DFT results

P_Al in zinc blende AlAs in F4̄3m (charge-neutral) was studied in r2SCAN + T-matrix and Boltzmann transport (remark: this method missed its lab check), where its lattice thermal conductivity at 300 K for a defect concentration of 1 × 10¹⁷ cm⁻³ equals 99.5 W/(m K), its lattice thermal conductivity at 300 K for a defect concentration of 1 × 10¹⁸ cm⁻³ equals 92.4 W/(m K), its lattice thermal conductivity κl (300 K, 1e19 defects/cm³) equals 65.0 W/(m K), its κL at 300 K with 1 × 10²⁰ defects/cm³ equals 26.4 W/(m K) and its κL at 300 K with 1 × 10²¹ defects/cm³ equals 7.71 W/(m K). Within DFT (PBEsol), a single Cu adatom on TiN(111), with a full layer of O in the places of the next N, and H on one O in three (unreacted with the surface) (remark: the same calculation in r2SCAN+rVV10 missed its lab check; the intact adatom is only metastable; an idealized termination) is found to have an energy gain on adsorption of an isolated atom, E(slab) + E(free atom) − E(adatom/slab) of 1.25 eV. Within HSE06 on r2SCAN geometries, an In atom (bonded to 5 O at 2.09 to 2.20 Å) in amorphous InGaZnO4 of low density (5.53 g/cm³) (defect-free, quenched sample 7) (remark: such values missed their lab check, which had only other elements; a learned potential made the glass) is found to have a ¹¹⁵In nuclear quadrupole coupling constant (C_Q) of 311 MHz. Within rev-vdW-DF2, the F in-diffusion saddle point at the (111)-oriented Al surface (F coverage 2.0 atoms/nm², between the most stable surface site and the most stable subsurface site up to 2.15 Å deep) is found to have a F vibrational frequency (lower of two transverse modes, frozen lattice) of 183 cm^-1 and a wavenumber ν̃ of the higher of two localised F modes across the path in a static lattice of 184 cm^-1. Within B2GP-PLYP-D3(BJ)//ωB97X-D3(BJ), gaseous Ru(EtCp)(CO) (name: carbonyl(ethylcyclopentadienyl)ruthenium) (remark: not checked against measurements; spin-contaminated) is found to have a vertical photodetachment energy of the anion of 1.55 eV. The reaction CHO2* → CHO* + O* at a full inhibitor layer of HCOOH (bound by HCOOH → CHO2* + ½ H2; 7.6 per nm²) on bare Ru(0001) (1.57 nm² cell) was studied in transition-state theory on r2SCAN+rVV10 (remark: this method missed its lab check on layers' densities and losses; a higher saddle may lie on the way; with estimated vibrations), where its log10 of the forward pre-exponential factor (in s⁻¹) at 250 °C equals 13.2 and its decadic logarithm of the rate constant for the forward step in s⁻¹ at 250 °C equals -6.8. the gas-phase reaction NbO(NEt2)3 → NbO(NEt2)2 + NEt2 was studied in a collision-limit estimate on ωB97M-V//PBE0-D3(BJ) (remark: not checked against measurements), where its log10 of the upper limit to the high-pressure-limit rate constant (s⁻¹) at 200 °C equals -17.8, its log10 of the upper limit to the high-pressure-limit rate constant (s⁻¹) at 300 °C equals -11.1 and its log10 of the upper limit to the high-pressure-limit rate constant (s⁻¹) at 400 °C equals -6.4. rhombohedral Sn₄As₃ in R3̄m was studied in r2SCAN meta-GGA (remark: without dispersion, so weakly bound layers or chains may lie too far apart), where its lattice parameter a (hexagonal setting) equals 4.111 Å and its c-axis length of the hexagonal unit cell equals 36.438 Å. Within scalar-relativistic PBE0, an isolated neutral Ti–Lu atom pair (energies in the center-of-mass system, collision at zero impact parameter, lowest state found) (remark: not checked against measurements) is found to have a distance of closest approach at 1 eV of 1.939 Å, a distance of closest approach at 3 eV of 1.768 Å, a distance of closest approach at 10 eV of 1.545 Å, a distance of closest approach at 30 eV of 1.316 Å, a distance of closest approach at 100 eV of 1.052 Å and a distance of closest approach at 300 eV of 0.831 Å. Within a collision-limit estimate on CCSD(T)//PBE0-D3(BJ) with Lindemann falloff, the gas-phase reaction RhCl(PF3)2 → Rh(PF3)2 + Cl (remark: not checked against measurements) is found to have a log k upper limit (base 10, k in s⁻¹) at 300 °C and 100 Pa N₂ of -15.5. Within LDA on r2SCAN+rVV10 geometries, Si in place of Hf paired with a vacancy of O at the 180° domain wall on (010) in polar orthorhombic (Pca21) Hf0.5Zr0.5O2 (with the tetragonal pattern reversed and the polar layers in register, which is locally Pbca, cations ordered in planes that alternate along c, charge 0, defect at (0, 0, 0) and (0.25, -0.25, -0.25) of the non-polar parent's cell, 3-fold O site, one defect per 53 Å² of wall) (remark: not checked against measurements; the defect partly reverses its neighbours) is found to have a defect-to-DW binding energy (positive means attraction) of -0.022 eV and a magnitude of ΔE between the domains on either side of the wall of 0.021 eV. Sc_Hf-Hᵢ in m-HfO₂ (spin-polarized, total moment 1 μB at charge state +1 and 0 μB at charge state 0) was studied in DD-r2SCAN (remark: the host also self-traps holes; from an extrapolated curve; such barriers missed their lab check, and real ones can be far lower), where its height of the crossing point above the initial-state minimum in the configuration coordinate diagram, hole capture at q = 0 equals 0.02 eV and its Marcus hole-capture barrier, q = 0 equals 0.03 eV. tetragonal (P42/nmc) Hf0.5Zr0.5O2 with Nb on 6.25% of the cation sites and N on 3.12% of the anion sites (stress-free, one quasi-random Hf15Zr15Nb2O62N2 cell) was studied in DFT-LDA (remark: not checked against measurements), where its orientationally averaged ε∞ equals 5.62. Within transition-state theory on r2SCAN+rVV10, the reaction [C2H3O2]* + Mo(PhEt)2 → [C2H3O2]Mo(PhEt)* + PhEt (Mo(PhEt)2 = bis(ethylbenzene)molybdenum) at a full inhibitor layer of acetic acid (bound by AcOH → C2H3O2* + ½ H2; 7.4 per nm²) on bare W(110) surface (surface cell area 1.48 nm², p = 10 Pa) (remark: not checked against measurements; from a constrained structure, not a true saddle; with estimated vibrations) is found to have an activation energy for reaction out of the adsorbed state from the Arrhenius equation at 250 °C of 1.79 eV, a lg(A/s⁻¹) for the forward reaction of the adsorbed reactant, T = 250 °C of 11.6, a log10 of the forward rate constant from the adsorbed state (s⁻¹) at 250 °C of -5.6, a log kb (base 10, backward reaction, s⁻¹) at 250 °C of 12.0 and a log10 of the reaction probability at 250 °C of -17.8. Within HSE06-D3(BJ) on r2SCAN+rVV10 geometries, a bilayer of α-In2Se3 (fourfold side up) on α-In2Se3 (fourfold side down) midway between AbBcA BaCcB and AbBcA CbAaC stacking (out-of-plane pressure of 1 GPa, stacking labeled bottom to top, anions in uppercase) (remark: not checked against measurements; a layer's own planes slip at some shifts, so it may keep its form only by symmetry; sensitive to the layer spacing, which this method didn't relax) is found to have an energy (enthalpy) relative to AbBcA BaCcB stacking of 46.09 meV per unit cell. the aqueous equilibrium [Cr(H2O)6]³⁺ + SO4²⁻ ⇌ [Cr(SO4)(H2O)5]⁺ + H2O (ligand, in any protonation state: sulfate) was studied in ωB97M-V/C-PCM//B3LYP-D4 with no outer waters (remark: the same calculation in ωB97M-V/SMD missed its lab check), where its binding constant expressed as log10 K at 25 °C equals 30.6. Pt_Si in diamond cubic Si (spin-polarized, total moment 0 μB at charge state 0 and 1 μB at charge state -1) was studied in HISS (remark: the spin is unsure; other motions may carry the capture; the carrier changes its orbital on the way; such barriers missed their lab check, and real ones can be far lower), where its Marcus hole-capture barrier, q = -1 equals 1.26 eV. Within RPBE//rev-vdW-DF2, the dissociation of SiH₃OCH(CH₂N(CH₃)₂)(CH₃)* into dmap* and SiH₃* on Ni/Si-terminated NiSi(111) (dmap: 1-dimethylamino-2-propoxide) (remark: the path may rise further; it probably has a faster way to split; only an estimate, as no saddle converged) is found to have an ETS − E(gas-phase reactant) of 1.19 eV. Within RPBE//r2SCAN+rVV10, the reaction GaCH3(g) → GaCH3* (adsorption of a growth species) on AlN(0001̄)-(2×2)-Al_ad, clean surface (surface cell area 1.00 nm²) (remark: not checked against measurements) is found to have an E_ads (negative for exothermic adsorption) of -1.67 eV. an isolated pair of neutral I and Xe atoms (lowest electronic state found, classical scattering by the repulsive part of the potential, Xe striking I at rest, by laboratory energy) was studied in scalar-relativistic r2SCAN (remark: not checked against measurements), where its Sn at 203 eV equals 674 eV Å², its Sn at 610 eV equals 1230 eV Å², its Sn at 2035 eV equals 2240 eV Å² and its Sn at 6104 eV equals 3520 eV Å². A Cl atom (in Cl4Ta; bonded to Ta, and to 2 Mo of the surface) of reacted TaCl5 (split into Cl4Ta (on Mo and O) and Cl (on Mo)) on half-monolayer (2×1) phase of O in triply coordinated sites on Mo(110) (adsorption density 0.89 nm⁻²) was studied in RPBE ΔSCF on r2SCAN+rVV10 geometries (remark: not checked against measurements; other products may be lower), where its Cl 2p3/2 XPS chemical shift (work function of the adsorbate-free surface added) from the average of the chemically distinct Cl atoms bonded to Ta in gas-phase TaCl₅ equals -1.97 eV. Within HSE06 hybrid DFT, N substituting for S in an isolated 2H-WS₂ monolayer biaxially stretched by 4% (remark: such values missed their lab check) is found to have a transition level ε(+/0) measured from the VBM of -0.11 eV, a transition level ε(+/0) measured down from the CBM of 1.49 eV, an ε(+1/0) − E_vac of -5.99 eV, a transition level ε(0/-) measured from the VBM of 0.81 eV, a transition level ε(0/-) measured down from the CBM of 0.57 eV and an ε(0/-1) − E_vac of -5.07 eV. W(CO)₆ on Cl-terminated Si₀.₅Ge₀.₅(100)-(2×1), with one Cl per dimer atom (intact molecule, surface coverage 0.82 nm^-2) was studied in HSE06-D3//r2SCAN+rVV10 (remark: not checked against measurements; one random arrangement of the alloy), where its electronic adsorption energy ΔE_ads, exothermic negative equals -0.51 eV. the aqueous oxidation of the Si-H bond of Si(OSiH3)3-H (a cluster model of silicon's native oxide) by H2O2 with HF (3 further explicit waters, etchant at 1 mol/L, its parts already together, multistep oxidation) was studied in PBE0-D3(BJ)/SMD//B3LYP-D4 (remark: this method missed its lab check; in ωB97M-V/SMD it lies below a neighboring minimum, so is no barrier from that side), where its free energy of TS1 (Si–O formation with H transfer) relative to the isolated reactants at 25 °C equals 75.5 kJ mol⁻¹.